{"formula": "Ba4O3", "sg": "R-3m", "xc": "r2SCAN", "width of the transparency window above the lowest plasmon [eV]": 1.81, "bandwidth of hyperbolic dispersion [eV]": 0.19, "CIELAB chroma C*ab": 20, "lightness index L*": 36, "CIELAB red–green component": 19, "color coordinate b*": -5}